Simulation summary

Formula  Case  Method  Remark  Ionisation energy [eV]
Hf₂TiS₆  ultrathin sheet, +1% biaxial strain in its plane  PBEsol  -  6.19
InGaSe3  sheet, +2% uniaxial strain in its plane, at right angles to a shortest lattice vector, other dimensions held  PBE  doubtful  6.21
MgHgCl₄  ultrathin sheet  PBE+D3  -  7.72
MoO3  sheet, +1.5% biaxial strain in its plane  rSCAN  -  9.02